Calculated properties

HCOOH(ads) → HCOO(ads) + H(ads) on Ru(0001) with 1.3 nm⁻² of preadsorbed 2,3-dimethylbutadiene, 1.59 nm² cell, dmbd: 2,3-dimethylbutadiene by optB88-vdW//rev-vdW-DF2 (remark: not checked against measurements) => reaction energy for separately adsorbed reactants and products -1.15 eV
Si(100)-(2×1), with one F on each dimer atom, etch step (*Si)2(*SiF)SiF + CF3(g) → (*Si)(*SiF)SiF(CF3) + *Si• (CF3• breaking the Si-Si back bond), 1.18 nm² cell by HSE06-D3(BJ)//r2SCAN+rVV10 (remark: this method missed its lab check on barriers; a lower path may exist; for an etchant aimed at that atom, though a free one may go elsewhere; semilocal DFT tends to lower or remove radicals' barriers) => reaction barrier measured from the adsorbed initial state 0.60 eV, energy of the transition state with respect to the infinitely separated reactants 0.44 eV, ΔE‡_rev 0.89 eV, effective activation energy Ea,eff (greatest rise from any state to any later state) 0.60 eV
hafnium zirconate in Pc, tantalum replacing hafnium paired with nitrogen replacing oxygen, polar orthorhombic phase, Hf and Zr in alternate (001) planes, charge -1, spin 1/2, on the O site with 2 Hf and 2 Zr at a mean 2.19 Å, about C1 symmetry, nucleus: Zr with 7 O at 2.04 to 2.25 Å, 3.46 Å from the atom with the most spin by PBEsol on HSE06 geometries (remark: not checked against measurements) => quadrupole interaction constant eQV_zz/h for zirconium-91 -18.5 MHz
α-cristobalite SiO₂(101) with 4.9 Q³ silanols/nm², Sb atom (in C2H5OSb; bonded to O, and to O of the surface) of the adsorbed product of the step O-Sb(OEt)2* + H → O-Sb(OEt)* + EtOH (earlier: Sb(OEt)3 binds at O-H and loses OEt as EtOH), θ = 0.61 nm⁻² by PBEsol ΔSCF on r2SCAN+rVV10 geometries (remark: its lab check passed, but had no case like this; its calibration, in a metal, may not carry over; the product may have lower forms; less sure, as electrons probably drifted into a level that the hole pulls down; about the mean of a spin-split line) => Sb 3d5/2 BE (vs. E_vac of the adsorbate-free surface, one-point calibration to experiment) 535.55 eV
TiN(111) with a complete NH monolayer at the would-be N positions, Cl atom (bonded to B; accepting 2 H bonds from N; one of 3 alike) of intact adsorbed BCl3, θ = 1.08 nm⁻² by r2SCAN on r2SCAN+rVV10 geometries (remark: an idealized termination) => initial-state Bader charge of Cl (no core hole) -0.71 e, q_Bader(Cl) with the core hole (hole charge included) -0.01 e, adsorbate Bader electron gain in the core-hole state (overstates charge transfer) 0.30, max–min spread in initial-state Cl 2p3/2 chemical shifts among like atoms 0.15 eV
zinc-blende gallium monophosphide in F4̄3m, cadmium replacing gallium paired with cadmium replacing gallium, charge -1, spin 1/2, about C2v symmetry, nucleus: P with 4 Ga at 2.36 to 2.37 Å, 7.72 Å from the atom with the most spin, mean of 2 alike by r2SCAN on HSE06 geometries (remark: the isotropic part lacks core polarization) => isotropic component of the phosphorus-31 hyperfine tensor 21.4 MHz, dipolar ³¹P hyperfine coupling T (A∥ = A_iso + 2T) 11.5 MHz
the reaction Rh(C2H4)2* → Rh(C2H4)* + C2H4* on Rh(100) by r2SCAN+rVV10//rev-vdW-DF2 (remark: this method puts whole depositions too far uphill) => reaction energy for separately adsorbed reactants and products 0.04 eV
cluster of 4 Zn atoms on the bare InP(110) surface, most stable cluster geometry obtained, surface reaction not included by DFT-PBEsol (remark: the same calculation in r2SCAN+rVV10 missed its lab check; the intact adatom is only metastable; the flat form isn't level) => per-atom dissociation energy of the supported cluster into isolated adatoms 0.02 eV
vacuum-separated HfO₂ (010) slab containing 6 cation planes and constructed from the non-centrosymmetric orthorhombic structure (space group Pca2_1), c-polar, 2×1 surface cell (53 Å²), clean faces, 2 Gd_Hf + 1 V_O, in the middle of the film by PBEsol on r2SCAN+rVV10 geometries (remark: not checked against measurements; includes the doped film's leaving its phase; its sign can depend on which middle layer the dopants took) => change in the vacuum-level step ΔE_vac due to doping (high-E_vac minus low-E_vac surface, labeled before doping) -0.32 eV
amorphous In-Zn oxide (In:Zn = 1:5), O atom (bonded to 4 Zn; 2.98 Å from the defect) at an O vacancy holding one H (charge -1; as H on metal; the missing O was bonded to 2 In and 1 Zn; nearest metals In at 1.7 Å, Zn at 1.8 Å, In at 2.6 Å, Zn at 2.8 Å and In at 3.0 Å) by DFT-r2SCAN (remark: not checked against measurements; a learned potential made the glass; it may ionize in a larger cell; metals trap two of the electrons, and in HSE06 such forms are almost never as stable as charge +1; without the cell's charged background, about 0.2 eV higher per unit of positive charge; with the core hole its sign may differ) => initial-state chemical shift of the O 1s binding energy from its mean in the defect-free film 0.09 eV, initial-state O 1s core-level binding energy shift relative to the same atom in the defect-free structure 0.00 eV
alpha-aluminum(III) oxide in R3̄c, gallium replacing aluminum paired with chlorine replacing oxygen, charge 0, spin 1/2, about C1 symmetry, nucleus: O with 3 Al at 1.81 to 1.93 Å, 2.42 Å from the atom with the most spin by PBEsol on HSE06 geometries (remark: this charge is never the stable one) => Fermi contact hyperfine coupling a_iso of ¹⁷O -32.4 MHz, ¹⁷O anisotropic hfi parameter (A∥ − a)/2 -4.78 MHz, ¹⁷O quadrupolar coupling constant CQ 2.02 MHz, spin density integrated over the atom's Voronoi cell 0.037 electrons
C-type yttrium sesquioxide, oxygen vacancy paired with calcium replacing yttrium, lowest-energy configuration for each charge state by DFT-HSE06 (remark: the supercell may bias an open shell's anisotropy; not checked against measurements) => biaxial strain coefficient of the defect formation energy ((001) plane, tensile positive), lowest value over all orientations, charge state 0 -28 meV/%, (dE_f/dε_∥)_max over orientations, (001) biaxial strain, tension positive, q = 0 -23 meV/%, rate of change of the formation energy with uniaxial-stress tensile strain along [110], q = 0, lowest value over orientations -15 meV/%, strain derivative of the defect formation energy for uniaxial stress along [110] (tensile strain positive), charge state 0, maximum over defect orientations -4 meV/%
4H-carborundum, tungsten replacing carbon, 4H crystal, +2 charged defect, W relaxes away from the C h-site, interstitial-like with an adjacent vacancy, no scattering by free electrons or holes, direction-averaged by r2SCAN + T-matrix and Boltzmann transport (remark: this method missed its lab check on dopants that give free carriers; the defect's scattering is probably a little low; rough, as it's largely extrapolated to long waves) => κL at room temperature with 1 × 10²¹ defects/cm³ 25.2 W/m·K
O vacancy with added H near the amorphous Al₂O₃/amorphous SiO₂ interface, 2.1 Å deep in a-Al₂O₃, measured from interface 1 by TASK (remark: one site in one model; a metastable level in HSE06; the defect moves or rebonds away from this site; includes a wider rearrangement of the stack; the same calculation in HSE06 missed its lab check) => 0/-1 trap level above the valence band edge of amorphous Al₂O₃ 3.38 eV
gaseous PH2Cl, name: chlorophosphine by binary-encounter-Bethe (BEB) theory on G0W0 levels//ωB97X-D3(BJ) (remark: not checked against measurements) => total cross section for ionization by electron impact at 12 eV 0.282 Å², total cross section for ionization by electron impact at 15 eV 1.29 Å², total cross section for ionization by electron impact at 20 eV 3.32 Å², total cross section for ionization by electron impact at 30 eV 5.96 Å², total cross section for ionization by electron impact at 50 eV 7.78 Å², total cross section for ionization by electron impact at 70 eV 7.95 Å²
beta-gallium sesquioxide in C2/m, zirconium replacing gallium paired with zinc replacing gallium, charge +1, spin 1/2, on the Ga site with 4 O at a mean 1.84 Å and the Ga site with 6 O at a mean 2.00 Å, about C1 symmetry, nucleus: Ga with 6 O at 1.92 to 2.06 Å, 2.02 Å from the atom with the most spin by PBEsol on HSE06 geometries => spin density integrated over the atom's Voronoi cell -0.004 electrons
β-Si₃N₄(0001) (NH₂: 6.0 nm⁻², NH: 6.0 nm⁻²), band of the wag of NH2 bonded to Hf and N (mixed with the N-N stretch of NH2 bonded to Hf and N; one mode per cell) at the reacting site after the step N-HfCl3* + N2H4 → N-HfCl2(NHNH2)* + HCl (earlier: HfCl4 binds at N-H and loses Cl as HCl), A_cell = 1.5 nm² by DFT-PBEsol (remark: not checked against measurements; the product may have lower forms; rough, from few k-points) => sum of the two in-plane components of the infrared intensity per cell 46 km/mol
hydroxylated tetragonal SrTiO₃(001) (SrO termination, reconstructed) with Sr-Sr bridging OH and lattice OH, after adsorbing 5.0 HF per nm², removal of one surface atom as H2O(g), A = 1.21 nm² per surface cell by RPBE//r2SCAN+rVV10 (remark: not checked against measurements; a rebuilt layer, which a real surface needn't reach; an upper bound) => removal energy of the most easily removed site found, with surface species providing any ligands 0.36 eV
bare W(110), band of the rock of CH3 bonded to N (the 3rd highest in wavenumber of 3 such; one mode per cell) at the reacting site after the step SiMe3(NMe2) → SiMe3* + NMe2*, 1.1 nm² cell by rev-vdW-DF2 (remark: such values missed their lab check in r2SCAN+rVV10; the product may have lower forms) => wave number (harmonic) 1044 cm-1
sinoite (disilicon dinitride oxide), titanium replacing silicon, total magnetization (μB): 0 for q = 0, 1 for q = -1 by DD-r2SCAN (remark: such values missed their lab check) => luminescence band width at 0 K for capture of an electron by the defect with charge 0 0.62 eV, photoluminescence linewidth at 0 K for recombination of a valence-band hole with the defect in charge state -1 0.62 eV
dissociation step Mo(C₆H₆)₂(NH₃)(ad) → Mo(C₆H₆)₂(ad) + NH₃(ad) on β-Mo₂N(001) with mixed Mo/N termination by r2SCAN+rVV10//rev-vdW-DF2 (remark: the same calculation in rev-vdW-DF2 missed its lab check; an adsorbate's ring lies on the surface, and has nearly left its metal; no saddle, as the path falls straight to the products; the top lies below the separated reactants or products) => barrier along the proposed path, relative to the adsorbed reactant 0.76 eV
a-Si:H with 10 at.% H (H₁₂Si₁₀₈ model), reaction Si-H + H2S → Si-SH + H2 of one molecule with one Si-H bond, bond length 1.49 Å at one typical site, Si under attack bonded to 1 H and 3 Si, leaving H to 1 Si by r2SCAN on r2SCAN+rVV10 geometries (remark: the same calculation in r2SCAN+rVV10 missed its lab check on reaction energies; a learned potential made the glass; some cells of the glass have a lower form) => reaction energy (relative to the gas-phase molecule and pristine glass, by-product in the gas phase, negative if exothermic) 0.58 eV
MgZn3Se4 in P-43m, Sr on Zn's site, an ordered alloy by DFT-r2SCAN => QTAIM charge of the Sr atom with the defect in the 0 charge state 1.50 e
gaseous NbCl5, name: niobium pentachloride by G0W0@ωB97X-D3(BJ)//ωB97X-D3(BJ) (remark: not checked against measurements) => IE of occupied level 1, numbered from the top with degenerate levels merged 11.4 eV, IE of occupied level 2, numbered from the top with degenerate levels merged 11.8 eV, IE of occupied level 3, numbered from the top with degenerate levels merged 12.4 eV, IE of occupied level 4, numbered from the top with degenerate levels merged 13.1 eV, IE of occupied level 5, numbered from the top with degenerate levels merged 14.0 eV, IE of occupied level 6, numbered from the top with degenerate levels merged 14.4 eV
amorphous InGaZnO₄ with no adsorbates, band of the symmetric C-H stretch of CH3 bonded to Al (one mode per cell) at the reacting site after the step AlMe2* → AlMe* + Me* (earlier: AlMe3 monomer dissociates at its bond to Me), A_cell = 1.2 nm² by rev-vdW-DF2 (remark: one small patch, and a learned potential made the glass; the product may have lower forms) => average interatomic distance in the bonds that stretch 1.103 Å
reaction 2 CdBr₂(s) = Cd₂Br₄(g), layered structure, space group R-3m, 1 formula unit per primitive cell by r2SCAN-D4//rev-vdW-DF2 (remark: the same calculation in rev-vdW-DF2 missed its lab check on differences between like compounds; the volume may be wrong, to judge by measurements) => static energy of sublimation ΔE_sub, phonons and molecular vibrations excluded 244.5 kJ mol⁻¹, molar enthalpy of sublimation at T = 298 K 239.8 kJ mol⁻¹
hydrogenated silicon-rich silicon nitride (SRN, a-SiN:H, H atomic fraction 13%) represented by Si₅₂N₅₆H₁₆, reaction Si-Si + HCl → Si-Cl + H-Si of one molecule with one Si-Si bond, encounter complex, one 2.44 Å Si–Si bond taken as typical, attacked Si bonded to 3 N and 1 Si, leaving Si to 3 N and 1 Si angled at 90°, 114°, 119° from the bond by r2SCAN+rVV10 (remark: the glass is a bond-switching model) => QTAIM charge of the attacked Si center 2.32 e, q_Bader(leaving Si) 2.26 e, Bader charge on the Cl atom of the molecule -0.36 e, Bader effective charge of the H atom that undergoes transfer 0.24 e
gaseous Co(CO)2(NO)(thf)⁺, doublet, cation of: dicarbonyl(nitrosyl)(tetrahydrofuran)cobalt by ωB97X-D3(BJ) => widest angle at cobalt between Co–C and Co–N bonds 108 degrees, minimum C-Co-O angle 102 degrees, widest angle at cobalt between Co–C and Co–O bonds 115 degrees, θ_N-Co-O 127 degrees
bare monoclinic HfO2(001), N atom (bonded to 3 H, and to Hf of the surface; donating an H bond to O) of intact adsorbed NH3, coverage 0.95 per nm² by r2SCAN ΔSCF on r2SCAN+rVV10 geometries (remark: not checked against measurements; the surface is metastable, as it has a lower form) => ΔEB(N 1s) relative to N bound to 3 H in NH₃(g) 0.50 eV, N 1s BE shift, initial-state part (reference: N bonded to 3 H in gas-phase NH₃) 2.50 eV, screening term in ΔEB(N 1s) relative to N bound to 3 H in NH₃(g) -2.00 eV
amorphous 10:1:1 indium-gallium-zinc oxide, O atom (of a hydroxyl; neighbours In at 2.17 Å (which has 6 O), Ga at 2.28 Å (6 O), In at 2.35 Å (5 O); H at 0.979 Å; 0.98 Å from the defect) at interstitial H (charge -1; as a hydroxyl; nearest metals In at 2.5 Å, In at 2.7 Å, In at 2.8 Å, Ga at 2.8 Å and Ga at 2.9 Å) by LAK on r2SCAN geometries (remark: such values missed their lab check; a learned potential made the glass; it may ionize in a larger cell; metals trap two of the electrons, and in HSE06 such forms are almost never as stable as charge +1) => nuclear quadrupole coupling constant C_Q of ¹⁷O -5.77 MHz, EFG asymmetry parameter η 0.68
monoclinic P21/c Hf₀.₅Zr₀.₅O₂ co-doped with Sc (3.12%) and P (3.12%) on the cation sublattice, no applied stress, one SQS realization with cell contents Hf₁₅Zr₁₅ScPO₆₄ by HSE06 on r2SCAN+rVV10 geometries (remark: not checked against measurements) => offset of the highest occupied level from that of the polar Pca2_1 phase, aligned at the anions 0.01 eV, lowest unoccupied level relative to that of the polar Pca21 phase, aligned at the anions -0.11 eV
amorphous In-Ga-O with In:Ga = 2:1, O atom (bonded to 3 In and 1 Ga; 3.02 Å from the defect) at interstitial H (charge -1; as a hydroxyl; nearest metals In at 2.4 Å, In at 2.5 Å, In at 2.5 Å, In at 2.9 Å and Ga at 3.2 Å) by HSE06 on r2SCAN geometries (remark: such values missed their lab check; a learned potential made the glass; it may ionize in a larger cell; metals trap two of the electrons, and in HSE06 such forms are almost never as stable as charge +1; includes a lasting rearrangement of the glass) => nuclear quadrupole coupling constant C_Q of ¹⁷O -2.52 MHz